Simulation summary

## antiperovskite Sc₃SnC
DFT-HSE06 results
remark: doubtful: it includes the strain energy of another functional's geometry
enthalpy of formation: -0.9 eV atom⁻¹

## Na3Ba2CaP2As (Amm2)
DFT-r2SCAN results
enthalpy of formation: -1.0 eV atom⁻¹

## Ti₂NbZn intermetallic (Fm-3m, No. 225)
PET-OMat-S (machine-learned potential) results
enthalpy of formation: -0.1 eV atom⁻¹

## CdSnSTe (Cm, No. 8)
DFT-r2SCAN results
enthalpy of formation: -0.4 eV atom⁻¹

## SrLaAg2P2 (P-3m1)
vdW-DF2 results
remark: doubtful: it includes the strain energy of another functional's geometry
enthalpy of formation: -0.7 eV atom⁻¹

## Ga₃AlSb₂As₂ (Pm, No. 6)
DFT (LDA) results
remark: doubtful: it includes the strain energy of another functional's geometry
enthalpy of formation: -0.2 eV atom⁻¹

## Pb₂Cd₂SSe₃ (R3m, No. 160)
LAK results
remark: doubtful: it includes the strain energy of another functional's geometry
enthalpy of formation: -0.7 eV atom⁻¹

## CsB3S5 (P1)
DFT-PBEsol results
enthalpy of formation: -0.7 eV atom⁻¹